Calculated properties

DFT-LDA run on KYZn₂Sb₂ (Pmm2, no. 25), 3 GPa (remark: doubtful) finished: N(E) within ~0.2 eV of E_F = 0.384 states/eV per atom
DFT-LDA run on AlB2N3 (Cm), +2.4% biaxial strain in the (001) plane finished: harmonic average of the effective mass of holes over crystal directions = 1.032 m₀, total energy per atom referenced to zero strain = 20.57 meV/atom, direction-averaged in-plane stress σ_ip (positive for tension) = 15.95 GPa
rev-vdW-DF2 run on TiPtSe₂Te₂ (P3̄m1, no. 164), 2 GPa finished: total magnetic moment per atom = 0.0 Bohr magnetons per atom
DFT-LDA run on MgSnN₂ (P3m1, no. 156) finished: atomic volume = 14 Å^3/atom
rigid-ion Morse (force field) run on Zn₃SiO₅ (P4/nmm, no. 129), (001) biaxial strain, ε = +1% finished: atomic volume = 10 Å^3/atom
GGA-PBEsol run on PdRuCo₈ (P2/m, no. 10), (010) biaxial strain, ε = -2% finished: unit-cell parameter a = 6.034 Å, b = 2.568 Å, c-axis lattice parameter = 7.316 Å, density = 10.30 g/cm3, mean nearest-neighbour (NN) spacing = 2.404 Å, d_min(Pd–first shell) = 2.485 Å
DFT-LDA run on NbMoS₃Se (P3m1, no. 156), (0001) biaxial strain, ε = +3.6% finished: N(E) within ~0.2 eV of E_F = 0.483 states/eV per atom
GGA-PBE run on LaAgPbSb (P4/nmm, no. 129) finished: atomic volume = 28 Å^3/atom